Computed values

DD-RSH-CAM predicts that an As substitutional on Ba in tetragonal perovskite barium titanate (remark: the perfect host is probably unstable at 0 K) has a ZPL energy for electron capture by the +2 charge state of 3.07 eV, a relaxation energy E_rel (electron capture, initial charge +2) of 1.74 eV, an average phonon energy for electron capture in charge state +2 of 65 meV, a classical energy barrier to non-radiative electron capture by the defect in charge state +2 of 0.25 eV, a peak emission energy E_em for electron capture at charge +2 (if radiative) of 1.33 eV and an emission FWHM at 300 K for electron capture in charge state +2 of 0.86 eV.
transition-state theory on r²SCAN+rVV10 predicts that the reaction Mo(MeCp)(CO)2(NO) → O* + C8H7MoNO2* (Mo(MeCp)(CO)2(NO) = dicarbonyl(methylcyclopentadienyl)(nitrosyl)molybdenum) at a full inhibitor layer of acetylacetone (enol) (bound by Hacac → C5H7O2* + ½ H2; 3.3 per nm²), less one molecule per cell, on clean (110) surface of molybdenum (1.54 nm² surface unit cell, gas-phase pressure of 10 Pa) (remark: not checked against measurements; a spectator ligand has slipped on or left its metal; from a constrained structure, not a true saddle; with estimated vibrations) has a common logarithm of the net per-site reaction rate in s⁻¹ at 150 °C, competition from other reactions ignored of 4.2, a common logarithm of the net per-site reaction rate in s⁻¹ at 250 °C, competition from other reactions ignored of 4.1 and a common logarithm of the net per-site reaction rate in s⁻¹ at 350 °C, competition from other reactions ignored of 3.6.
r²SCAN ΔSCF on r²SCAN+rVV10 geometries predicts that a surface O atom (bonded to Si, and to In of the adsorbate; 0.1 Å above the adsorbate-free surface's top heavy atom; one of 2 alike) beside reacted In(NMe2)3 (turned into C6H20InN3 (with H2 from the slab, on O)) on α-cristobalite SiO2(101) with 4.9 single silanols per nm² (coverage 0.61 per nm²) (remark: its lab check passed, but had no case like this; other products may be lower) has an O 1s core ionization energy (relative to the vacuum level of the surface with no adsorbate, calibrated using one experimental peak) of 536.00 eV, an O 1s chemical shift referenced to the substrate's own O 1s line of -1.97 eV, an O 1s XPS shift due to initial-state effects, measured from the substrate's own peak of -1.30 eV and a final-state (screening) contribution to the O 1s binding energy shift from the substrate line of -0.67 eV.
B2GP-PLYP-D3(BJ)//ωB97X-D3(BJ) predicts that gaseous FeCpCl⁺ (quartet, cation of: chloro(cyclopentadienyl)iron) (remark: a ground state's spin is unsure) has a quartet-to-sextet electronic energy change of -0.23 eV and a ΔE_el(quartet → doublet) of 0.72 eV.
r2SCAN gives single-layer NbOCl2 with the NbOI2-type structure (in a form with no polar shift, on the polar form's lattice) (remark: not checked against measurements) an energy change on going from the polar form to this one of 56.48 meV per 8-atom cell.
HSE06 on r²SCAN geometries predicts that an O atom (bonded to 1 In and 2 Ga; 2.76 Å from the defect) at an O vacancy holding two H (charge +2; as one H on metal and a hydroxyl; the missing O was bonded to 1 In and 3 Ga; nearest metals Ga at 1.9 Å, Ga at 2.2 Å, Ga at 2.3 Å, In at 2.5 Å and Ga at 3.6 Å) in amorphous InGaO_x (In/Ga = 1/5) (remark: such values missed their lab check; a learned potential made the glass) has a C_Q(¹⁷O) of 6.33 MHz.
LAK on r²SCAN geometries gives an O atom (bonded to 2 In and 2 Zn; 3.91 Å from the defect) at an O vacancy (charge 0; the missing O was bonded to 1 In and 3 Zn; nearest metals In at 1.3 Å, Zn at 1.7 Å, Zn at 2.4 Å, Zn at 2.6 Å and Zn at 3.5 Å) in amorphous InZnO_x (In/Zn = 1/2) (remark: such values missed their lab check; a learned potential made the glass) a C_Q(¹⁷O) of 3.37 MHz.
ωB97M(2)//PBE0-D3(BJ) predicts that the gas-phase reaction NHI2 → NHI + I (remark: not checked against measurements) has a bond dissociation enthalpy, ΔH_298 of 139.0 kJ mol⁻¹.
DD-PBE0 on HSE06 geometries gives a defect pair of Au at a substitutional site and Al at a substitutional site in silicon (charge -1, spin 1/2, about Cs symmetry, nucleus: Al with 3 Si at 2.43 to 2.44 Å and 1 Au at 2.53 Å, part of the defect, 3.77 Å from the atom with the most spin) (remark: the isotropic part lacks core polarization) a ²⁷Al isotropic hyperfine coupling constant of -8.95 MHz and a ²⁷Al anisotropic hyperfine constant b (A∥ = a + 2b) of -0.78 MHz.
transition-state theory on r²SCAN+rVV10 predicts that the reaction O-H* + SiMe2(nBu)(NMe2) → O-SiMe2(nBu)* + HNMe2 (SiMe2(nBu)(NMe2) = butyl(dimethylamino)dimethylsilane) on amorphous Al2O3 surface bearing 7.2 OH groups per nm² (2.22 nm² surface unit cell, gas-phase pressure of 10 Pa) (remark: not checked against measurements; one patch of a glass that a learned potential made; the slab has a lower form) has a k_B T² d ln k_des/dT for the gaseous product at 250 °C of 0.31 eV, a log10 A (s⁻¹) for desorption of the gaseous product at 250 °C of 15.5 and a log10 of the desorption rate constant of the gaseous product in s⁻¹ at 250 °C of 12.5.
optB88-vdW//r²SCAN+rVV10 gives the reaction [C2H3O2]* + Mo(cht)(CO)3 → [C2H3O2]Mo(cht)(CO)2* + CO (Mo(cht)(CO)3 = tricarbonyl(cycloheptatriene)molybdenum) at a full inhibitor layer of acetic acid (bound by AcOH → C2H3O2* + ½ H2; 5.6 per nm²), less one molecule per cell, on clean (100) surface of TiN (lateral cell area: 1.78 nm²) (remark: not checked against measurements) an E(adsorbed products) − E(separated reactants) of 0.93 eV and an overall reaction energy, separated reactants to separated products of 1.06 eV.
r²SCAN+rVV10 gives a C atom (in C2H5; bonded to 2 H and C, and to Ga of the surface) of reacted AlEt3 (split into C4H10Al (on O) and C2H5 (on Ga)) on amorphous InGaZnO4 bearing 6.9 OH groups per square nanometer (θ = 0.86 nm⁻²) (remark: one small patch, and a learned potential made the glass; the surface is metastable, as it has a lower form; other products may be lower) a shortest C–H bond length of 1.09 Å, a C-H bond length (max) of 1.10 Å, a bonded C–C distance of 1.53 Å, a bond length between adsorbate C and surface Ga of 1.97 Å and a height h above the top non-H atom of the adsorbate-free slab of 0.0 Å.